Computed values

CrN (I4/mmm), Cd substituting for Cr, 1 in 16
functional: r2SCAN+rVV10
mean density of states in a window of roughly ±0.4 eV centred on EF: 0.372 states/eV per atom
spin polarization near EF: -9.63 %
M_tot per cell: 3.458 μB
maximum site-projected spin moment: 2.450 μB

CaNiSi3 (I4mm)
functional: HSE06
mean density of states in a window of roughly ±0.4 eV centred on EF: 0.232 states/eV per atom